Simulation summary

When Te substituting for Br in SrCoO2Br (space group Cmcm) (1 in 6) is calculated with r2SCAN+rVV10 (remark: doubtful: it includes the strain energy of another functional's geometry), the substitution energy E_sub is 2.94 eV.

When Ti_V in VS (space group P-6m2, No. 187) (1 in 18) is calculated with HSE06 hybrid DFT, the substitution energy E_sub is -1.08 eV.

When Cd_Sb in LaAuSb (space group P63/mmc, No. 194) (1 in 12) is calculated with MACE-MPA-0+D3(BJ) (machine-learned potential), the substitution energy E_sub is 1.47 eV.

When Pb substituting for Bi in Sc4ZrNi2Bi (space group Fmmm) (1 in 4) is calculated with HSE06 hybrid DFT, the substitution energy E_sub is 0.56 eV.

We ran DFT (PBEsol) on Zn_Pt (site 1 of 5) in Pt12AuSb3 (space group P4/mmm, No. 123) (1 in 24) and found that its substitution energy E_sub is -0.92 eV.

When Ru_Ir in Y5Ir2 (space group P-1, No. 2) (1 in 8) is calculated with HSE06 hybrid DFT, the substitution energy E_sub is 1.14 eV.

We ran SOGGA11 on Te_Sb (next to 3 Al and 1 Ga) in GaAl3Sb4 (space group Pmm2, No. 25) (1 in 16) and found that its substitution energy E_sub is 0.12 eV.

When Ta_Nb in NbVO5 (space group Pnma, No. 62) (1 in 4) is calculated with r2SCAN+rVV10, the substitution energy E_sub is -0.78 eV.

When Si_C (6-fold site) in Cr3C2 (space group Cmcm, No. 63) (1 in 12) is calculated with BEEF-vdW (remark: doubtful: it includes the strain energy of another functional's geometry), the substitution energy E_sub is 3.51 eV.

When P substituting for S (site 2 of 2) in Ga3Se2S (space group P3m1) (1 in 6) is calculated with rVV10, the substitution energy E_sub is 1.57 eV.

We ran DFT-LDA on Pb_Ga (site 2 of 3) in GaAlO3 (space group Cm, No. 8) (1 in 9) (remark: doubtful: it includes the strain energy of another functional's geometry) and found that its substitution energy E_sub is 3.45 eV.

When Bi_Sr in LiSrP (space group P-6m2, No. 187) (1 in 8) is calculated with r2SCAN meta-GGA, the substitution energy E_sub is 2.80 eV.